Computed values

Compound, Symmetry, Case, Method, Heat of formation [eV per atom], experiment
AuPtMg, "Cmmm, orthorhombic", -, r2SCAN meta-GGA, -0.61, -
TlGeCl2F, "P2_1/m, monoclinic", -, optB86b-vdW, -1.39, -
CoMn2Ge2, "P-6m2, hexagonal", -, r2SCAN meta-GGA, -0.17, -
PdFeSb, "P4/nmm, tetragonal", -, r2SCAN meta-GGA, -0.15, -
Ba3Tb8HgPd4O20, I4/m, -, r2SCAN meta-GGA, -2.80, -
B2SeS, Cm, -, rev-vdW-DF2, -0.30, -
GaYGeO5, "Pbam, orthorhombic", -, r2SCAN meta-GGA, -2.60, -
Tb3Th3Al12H, P3m1, no spin, r2SCAN meta-GGA, -0.51, -
PrRh3Ge7, P-421m, -, r2SCAN meta-GGA, -0.45, -
monoclinic Pt3Si, -, -, r2SCAN meta-GGA, -0.53, Pt3Si (phase not stated): formation enthalpy -210.9 kJ/mol
MgPbGe2Cl14, "P-31c, trigonal", -, vdW-DF-cx, -1.14, -
HfTlTeSe, "P3m1, trigonal", -, r2SCAN meta-GGA, -0.89, -
thorium titanate, "C2/m, monoclinic", -, r2SCAN+rVV10, -3.66, "formation enthalpy -3095 kJ/mol (brannerite, drop solution calorimetry)"
Cu2NpAs2, "P-3m1, trigonal", -, r2SCAN meta-GGA, -0.63, -
MgCs2H4, "I4/mmm, tetragonal", -, r2SCAN meta-GGA, -0.33, -
Ag2Pt, "P-3m1, trigonal", -, r2SCAN meta-GGA, -0.06, -